Relaxed structures from a DFT study of SiH2Cl2 adsorbed on graphite(0001)

They can include metastable forms and reference structures, such as a clean host or a free molecule. Learned potentials proposed many of the starting structures, and made any amorphous part.

A slab (C150Cl2H2Si), relaxed in r2SCAN+rVV10 with the first 100 atoms held:
155
Lattice="12.2736 0 0 -6.1368 10.6293 0 0 0 28" pbc="T T F"
C 0 0 5
C 2.455 0 5
C 4.909 0 5
C 7.364 0 5
C 9.819 0 5
C 0 1.417 5
C 2.455 1.417 5
C 4.909 1.417 5
C 7.364 1.417 5
C 9.819 1.417 5
C -1.227 2.126 5
C 1.227 2.126 5
C 3.682 2.126 5
C 6.137 2.126 5
C 8.591 2.126 5
C -1.227 3.543 5
C 1.227 3.543 5
C 3.682 3.543 5
C 6.137 3.543 5
C 8.591 3.543 5
C -2.455 4.252 5
C 0 4.252 5
C 2.455 4.252 5
C 4.909 4.252 5
C 7.364 4.252 5
C -2.455 5.669 5
C 0 5.669 5
C 2.455 5.669 5
C 4.909 5.669 5
C 7.364 5.669 5
C -3.682 6.378 5
C -1.227 6.378 5
C 1.227 6.378 5
C 3.682 6.378 5
C 6.137 6.378 5
C -3.682 7.795 5
C -1.227 7.795 5
C 1.227 7.795 5
C 3.682 7.795 5
C 6.137 7.795 5
C -4.909 8.503 5
C -2.455 8.503 5
C 0 8.503 5
C 2.455 8.503 5
C 4.909 8.503 5
C -4.909 9.921 5
C -2.455 9.921 5
C 0 9.921 5
C 2.455 9.921 5
C 4.909 9.921 5
C 0 0 8.342
C 2.455 0 8.342
C 4.909 0 8.342
C 7.364 0 8.342
C 9.819 0 8.342
C 1.227 0.709 8.342
C 3.682 0.709 8.342
C 6.137 0.709 8.342
C 8.591 0.709 8.342
C 11.046 0.709 8.342
C -1.227 2.126 8.342
C 1.227 2.126 8.342
C 3.682 2.126 8.342
C 6.137 2.126 8.342
C 8.591 2.126 8.342
C 0 2.834 8.342
C 2.455 2.834 8.342
C 4.909 2.834 8.342
C 7.364 2.834 8.342
C 9.819 2.834 8.342
C -2.455 4.252 8.342
C 0 4.252 8.342
C 2.455 4.252 8.342
C 4.909 4.252 8.342
C 7.364 4.252 8.342
C -1.227 4.96 8.342
C 1.227 4.96 8.342
C 3.682 4.96 8.342
C 6.137 4.96 8.342
C 8.591 4.96 8.342
C -3.682 6.378 8.342
C -1.227 6.378 8.342
C 1.227 6.378 8.342
C 3.682 6.378 8.342
C 6.137 6.378 8.342
C -2.455 7.086 8.342
C 0 7.086 8.342
C 2.455 7.086 8.342
C 4.909 7.086 8.342
C 7.364 7.086 8.342
C -4.909 8.503 8.342
C -2.455 8.503 8.342
C 0 8.503 8.342
C 2.455 8.503 8.342
C 4.909 8.503 8.342
C -3.682 9.212 8.342
C -1.227 9.212 8.342
C 1.227 9.212 8.342
C 3.682 9.212 8.342
C 6.137 9.212 8.342
C 0.079 0.005 11.692
C 2.534 0.005 11.698
C 4.989 0.005 11.706
C 7.443 0.005 11.704
C 9.898 0.005 11.693
C 0.079 1.422 11.693
C 2.534 1.422 11.701
C 4.989 1.422 11.706
C 7.443 1.422 11.703
C 9.898 1.422 11.691
C -1.149 2.131 11.691
C 1.306 2.131 11.699
C 3.761 2.131 11.705
C 6.216 2.131 11.706
C 8.671 2.131 11.699
C -1.148 3.548 11.699
C 1.306 3.548 11.704
C 3.761 3.548 11.706
C 6.216 3.548 11.705
C 8.671 3.548 11.702
C -2.376 4.256 11.702
C 0.079 4.257 11.703
C 2.534 4.257 11.706
C 4.989 4.257 11.705
C 7.443 4.257 11.704
C -2.376 5.674 11.704
C 0.079 5.674 11.706
C 2.534 5.674 11.706
C 4.989 5.674 11.702
C 7.443 5.674 11.701
C -3.603 6.383 11.701
C -1.148 6.382 11.705
C 1.306 6.383 11.707
C 3.761 6.383 11.703
C 6.216 6.383 11.697
C -3.603 7.8 11.697
C -1.148 7.8 11.706
C 1.307 7.8 11.707
C 3.761 7.8 11.7
C 6.216 7.8 11.689
C -4.831 8.508 11.689
C -2.376 8.508 11.703
C 0.079 8.508 11.707
C 2.534 8.508 11.703
C 4.989 8.508 11.692
C -4.83 9.925 11.692
C -2.376 9.925 11.703
C 0.079 9.926 11.706
C 2.534 9.926 11.7
C 4.988 9.925 11.692
H 1.429 0.753 14.48
Cl 10.91 1.087 15.083
Cl 6.429 8.807 15.073
Si 0.439 0.186 15.414
H 0.799 0.384 16.829

A slab (C150Cl2H2Si), relaxed in r2SCAN+rVV10 with the first 100 atoms held:
155
Lattice="12.2736 0 0 -6.1368 10.6293 0 0 0 28" pbc="T T F"
C 0 0 5
C 2.455 0 5
C 4.909 0 5
C 7.364 0 5
C 9.819 0 5
C 0 1.417 5
C 2.455 1.417 5
C 4.909 1.417 5
C 7.364 1.417 5
C 9.819 1.417 5
C -1.227 2.126 5
C 1.227 2.126 5
C 3.682 2.126 5
C 6.137 2.126 5
C 8.591 2.126 5
C -1.227 3.543 5
C 1.227 3.543 5
C 3.682 3.543 5
C 6.137 3.543 5
C 8.591 3.543 5
C -2.455 4.252 5
C 0 4.252 5
C 2.455 4.252 5
C 4.909 4.252 5
C 7.364 4.252 5
C -2.455 5.669 5
C 0 5.669 5
C 2.455 5.669 5
C 4.909 5.669 5
C 7.364 5.669 5
C -3.682 6.378 5
C -1.227 6.378 5
C 1.227 6.378 5
C 3.682 6.378 5
C 6.137 6.378 5
C -3.682 7.795 5
C -1.227 7.795 5
C 1.227 7.795 5
C 3.682 7.795 5
C 6.137 7.795 5
C -4.909 8.503 5
C -2.455 8.503 5
C 0 8.503 5
C 2.455 8.503 5
C 4.909 8.503 5
C -4.909 9.921 5
C -2.455 9.921 5
C 0 9.921 5
C 2.455 9.921 5
C 4.909 9.921 5
C 0 0 8.342
C 2.455 0 8.342
C 4.909 0 8.342
C 7.364 0 8.342
C 9.819 0 8.342
C 1.227 0.709 8.342
C 3.682 0.709 8.342
C 6.137 0.709 8.342
C 8.591 0.709 8.342
C 11.046 0.709 8.342
C -1.227 2.126 8.342
C 1.227 2.126 8.342
C 3.682 2.126 8.342
C 6.137 2.126 8.342
C 8.591 2.126 8.342
C 0 2.834 8.342
C 2.455 2.834 8.342
C 4.909 2.834 8.342
C 7.364 2.834 8.342
C 9.819 2.834 8.342
C -2.455 4.252 8.342
C 0 4.252 8.342
C 2.455 4.252 8.342
C 4.909 4.252 8.342
C 7.364 4.252 8.342
C -1.227 4.96 8.342
C 1.227 4.96 8.342
C 3.682 4.96 8.342
C 6.137 4.96 8.342
C 8.591 4.96 8.342
C -3.682 6.378 8.342
C -1.227 6.378 8.342
C 1.227 6.378 8.342
C 3.682 6.378 8.342
C 6.137 6.378 8.342
C -2.455 7.086 8.342
C 0 7.086 8.342
C 2.455 7.086 8.342
C 4.909 7.086 8.342
C 7.364 7.086 8.342
C -4.909 8.503 8.342
C -2.455 8.503 8.342
C 0 8.503 8.342
C 2.455 8.503 8.342
C 4.909 8.503 8.342
C -3.682 9.212 8.342
C -1.227 9.212 8.342
C 1.227 9.212 8.342
C 3.682 9.212 8.342
C 6.137 9.212 8.342
C 0.11 1.36 11.714
C 2.565 1.36 11.71
C 5.02 1.36 11.702
C 7.475 1.36 11.703
C 9.929 1.36 11.71
C -1.117 2.068 11.714
C 1.338 2.068 11.714
C 3.792 2.069 11.709
C 6.247 2.069 11.705
C 8.702 2.069 11.71
C -1.117 3.486 11.716
C 1.338 3.486 11.716
C 3.792 3.486 11.713
C 6.247 3.486 11.711
C 8.702 3.486 11.713
C -2.344 4.195 11.715
C 0.11 4.195 11.716
C 2.565 4.195 11.715
C 5.02 4.195 11.713
C 7.475 4.194 11.713
C -2.344 5.612 11.713
C 0.11 5.612 11.714
C 2.565 5.612 11.714
C 5.02 5.612 11.714
C 7.475 5.612 11.714
C -3.571 6.32 11.712
C -1.117 6.321 11.71
C 1.338 6.321 11.712
C 3.792 6.321 11.713
C 6.247 6.32 11.714
C -3.571 7.738 11.708
C -1.117 7.738 11.703
C 1.338 7.738 11.705
C 3.792 7.738 11.709
C 6.247 7.738 11.713
C -4.799 8.446 11.711
C -2.344 8.446 11.7
C 0.11 8.446 11.702
C 2.565 8.446 11.701
C 5.02 8.446 11.711
C -4.799 9.863 11.71
C -2.345 9.863 11.698
C 0.11 9.863 11.699
C 2.565 9.863 11.697
C 5.02 9.863 11.71
C -6.026 10.572 11.712
C -3.571 10.572 11.706
C -1.117 10.572 11.698
C 1.338 10.572 11.697
C 3.792 10.572 11.705
H 6.12 0.862 14.424
Cl -1.468 9.098 15.087
Cl 1.864 9.422 15.104
Si 0.087 10.386 15.392
H 6.171 0.221 16.789

A slab (C150Cl2H2Si), relaxed in r2SCAN+rVV10 with the first 100 atoms held:
155
Lattice="12.2736 0 0 -6.1368 10.6293 0 0 0 28" pbc="T T F"
C 0 0 5
C 2.455 0 5
C 4.909 0 5
C 7.364 0 5
C 9.819 0 5
C 0 1.417 5
C 2.455 1.417 5
C 4.909 1.417 5
C 7.364 1.417 5
C 9.819 1.417 5
C -1.227 2.126 5
C 1.227 2.126 5
C 3.682 2.126 5
C 6.137 2.126 5
C 8.591 2.126 5
C -1.227 3.543 5
C 1.227 3.543 5
C 3.682 3.543 5
C 6.137 3.543 5
C 8.591 3.543 5
C -2.455 4.252 5
C 0 4.252 5
C 2.455 4.252 5
C 4.909 4.252 5
C 7.364 4.252 5
C -2.455 5.669 5
C 0 5.669 5
C 2.455 5.669 5
C 4.909 5.669 5
C 7.364 5.669 5
C -3.682 6.378 5
C -1.227 6.378 5
C 1.227 6.378 5
C 3.682 6.378 5
C 6.137 6.378 5
C -3.682 7.795 5
C -1.227 7.795 5
C 1.227 7.795 5
C 3.682 7.795 5
C 6.137 7.795 5
C -4.909 8.503 5
C -2.455 8.503 5
C 0 8.503 5
C 2.455 8.503 5
C 4.909 8.503 5
C -4.909 9.921 5
C -2.455 9.921 5
C 0 9.921 5
C 2.455 9.921 5
C 4.909 9.921 5
C 0 0 8.342
C 2.455 0 8.342
C 4.909 0 8.342
C 7.364 0 8.342
C 9.819 0 8.342
C 1.227 0.709 8.342
C 3.682 0.709 8.342
C 6.137 0.709 8.342
C 8.591 0.709 8.342
C 11.046 0.709 8.342
C -1.227 2.126 8.342
C 1.227 2.126 8.342
C 3.682 2.126 8.342
C 6.137 2.126 8.342
C 8.591 2.126 8.342
C 0 2.834 8.342
C 2.455 2.834 8.342
C 4.909 2.834 8.342
C 7.364 2.834 8.342
C 9.819 2.834 8.342
C -2.455 4.252 8.342
C 0 4.252 8.342
C 2.455 4.252 8.342
C 4.909 4.252 8.342
C 7.364 4.252 8.342
C -1.227 4.96 8.342
C 1.227 4.96 8.342
C 3.682 4.96 8.342
C 6.137 4.96 8.342
C 8.591 4.96 8.342
C -3.682 6.378 8.342
C -1.227 6.378 8.342
C 1.227 6.378 8.342
C 3.682 6.378 8.342
C 6.137 6.378 8.342
C -2.455 7.086 8.342
C 0 7.086 8.342
C 2.455 7.086 8.342
C 4.909 7.086 8.342
C 7.364 7.086 8.342
C -4.909 8.503 8.342
C -2.455 8.503 8.342
C 0 8.503 8.342
C 2.455 8.503 8.342
C 4.909 8.503 8.342
C -3.682 9.212 8.342
C -1.227 9.212 8.342
C 1.227 9.212 8.342
C 3.682 9.212 8.342
C 6.137 9.212 8.342
C -0.035 1.361 11.714
C 2.42 1.361 11.71
C 4.875 1.361 11.717
C 7.33 1.361 11.722
C 9.784 1.361 11.721
C 1.193 2.07 11.714
C 3.648 2.07 11.716
C 6.102 2.07 11.721
C 8.557 2.069 11.723
C 11.011 2.07 11.72
C -1.262 3.487 11.722
C 1.193 3.487 11.72
C 3.647 3.487 11.72
C 6.102 3.487 11.721
C 8.557 3.487 11.723
C -0.035 4.195 11.722
C 2.42 4.195 11.721
C 4.875 4.196 11.721
C 7.329 4.195 11.722
C 9.784 4.195 11.723
C -2.489 5.613 11.721
C -0.035 5.613 11.722
C 2.42 5.613 11.721
C 4.875 5.613 11.719
C 7.329 5.613 11.719
C -1.262 6.321 11.721
C 1.193 6.321 11.722
C 3.647 6.321 11.719
C 6.102 6.321 11.714
C 8.557 6.321 11.717
C -3.717 7.738 11.71
C -1.262 7.738 11.718
C 1.193 7.738 11.721
C 3.648 7.739 11.716
C 6.102 7.738 11.706
C -2.489 8.447 11.711
C -0.035 8.447 11.719
C 2.42 8.447 11.719
C 4.875 8.447 11.707
C 7.329 8.446 11.704
C -4.944 9.864 11.704
C -2.489 9.864 11.707
C -0.034 9.864 11.719
C 2.42 9.864 11.72
C 4.874 9.864 11.709
C -3.716 10.573 11.703
C -1.262 10.573 11.714
C 1.193 10.573 11.721
C 3.647 10.573 11.717
C 6.101 10.573 11.708
H -3.554 9.215 14.446
H 1.281 0.673 14.516
Cl 5.939 8.906 15.105
Si -4.601 9.988 15.135
Cl -4.003 10.291 17.063

A slab (C150Cl2H2Si), relaxed in r2SCAN+rVV10 with the first 100 atoms held:
155
Lattice="12.2736 0 0 -6.1368 10.6293 0 0 0 28" pbc="T T F"
C 0 0 5
C 2.455 0 5
C 4.909 0 5
C 7.364 0 5
C 9.819 0 5
C 0 1.417 5
C 2.455 1.417 5
C 4.909 1.417 5
C 7.364 1.417 5
C 9.819 1.417 5
C -1.227 2.126 5
C 1.227 2.126 5
C 3.682 2.126 5
C 6.137 2.126 5
C 8.591 2.126 5
C -1.227 3.543 5
C 1.227 3.543 5
C 3.682 3.543 5
C 6.137 3.543 5
C 8.591 3.543 5
C -2.455 4.252 5
C 0 4.252 5
C 2.455 4.252 5
C 4.909 4.252 5
C 7.364 4.252 5
C -2.455 5.669 5
C 0 5.669 5
C 2.455 5.669 5
C 4.909 5.669 5
C 7.364 5.669 5
C -3.682 6.378 5
C -1.227 6.378 5
C 1.227 6.378 5
C 3.682 6.378 5
C 6.137 6.378 5
C -3.682 7.795 5
C -1.227 7.795 5
C 1.227 7.795 5
C 3.682 7.795 5
C 6.137 7.795 5
C -4.909 8.503 5
C -2.455 8.503 5
C 0 8.503 5
C 2.455 8.503 5
C 4.909 8.503 5
C -4.909 9.921 5
C -2.455 9.921 5
C 0 9.921 5
C 2.455 9.921 5
C 4.909 9.921 5
C 0 0 8.342
C 2.455 0 8.342
C 4.909 0 8.342
C 7.364 0 8.342
C 9.819 0 8.342
C 1.227 0.709 8.342
C 3.682 0.709 8.342
C 6.137 0.709 8.342
C 8.591 0.709 8.342
C 11.046 0.709 8.342
C -1.227 2.126 8.342
C 1.227 2.126 8.342
C 3.682 2.126 8.342
C 6.137 2.126 8.342
C 8.591 2.126 8.342
C 0 2.834 8.342
C 2.455 2.834 8.342
C 4.909 2.834 8.342
C 7.364 2.834 8.342
C 9.819 2.834 8.342
C -2.455 4.252 8.342
C 0 4.252 8.342
C 2.455 4.252 8.342
C 4.909 4.252 8.342
C 7.364 4.252 8.342
C -1.227 4.96 8.342
C 1.227 4.96 8.342
C 3.682 4.96 8.342
C 6.137 4.96 8.342
C 8.591 4.96 8.342
C -3.682 6.378 8.342
C -1.227 6.378 8.342
C 1.227 6.378 8.342
C 3.682 6.378 8.342
C 6.137 6.378 8.342
C -2.455 7.086 8.342
C 0 7.086 8.342
C 2.455 7.086 8.342
C 4.909 7.086 8.342
C 7.364 7.086 8.342
C -4.909 8.503 8.342
C -2.455 8.503 8.342
C 0 8.503 8.342
C 2.455 8.503 8.342
C 4.909 8.503 8.342
C -3.682 9.212 8.342
C -1.227 9.212 8.342
C 1.227 9.212 8.342
C 3.682 9.212 8.342
C 6.137 9.212 8.342
C 0.058 1.394 11.689
C 2.513 1.395 11.684
C 4.968 1.394 11.699
C 7.423 1.394 11.705
C 9.877 1.394 11.701
C -1.169 2.103 11.698
C 1.286 2.103 11.69
C 3.74 2.103 11.694
C 6.195 2.103 11.704
C 8.65 2.103 11.705
C -1.169 3.52 11.702
C 1.286 3.52 11.699
C 3.741 3.52 11.701
C 6.195 3.52 11.705
C 8.65 3.52 11.705
C -2.396 4.228 11.704
C 0.058 4.228 11.702
C 2.513 4.229 11.702
C 4.968 4.229 11.704
C 7.423 4.228 11.705
C -2.396 5.645 11.702
C 0.059 5.646 11.704
C 2.513 5.646 11.705
C 4.968 5.646 11.704
C 7.423 5.646 11.702
C -3.624 6.354 11.699
C -1.169 6.354 11.702
C 1.286 6.354 11.705
C 3.741 6.355 11.705
C 6.195 6.354 11.702
C -3.624 7.771 11.69
C -1.169 7.771 11.698
C 1.286 7.772 11.705
C 3.741 7.772 11.703
C 6.195 7.772 11.696
C -4.851 8.48 11.686
C -2.396 8.48 11.69
C 0.059 8.48 11.702
C 2.513 8.48 11.704
C 4.968 8.481 11.696
C -4.852 9.898 11.679
C -2.396 9.897 11.688
C 0.059 9.897 11.702
C 2.513 9.898 11.704
C 4.968 9.898 11.689
C -6.079 10.606 11.681
C -3.624 10.606 11.68
C -1.169 10.606 11.697
C 1.286 10.606 11.705
C 3.741 10.606 11.698
H -3.586 8.924 14.428
H 2.407 0.741 14.641
Cl 6.097 9.945 15.142
Si -4.136 10.062 15.184
Cl -3.476 9.935 17.11
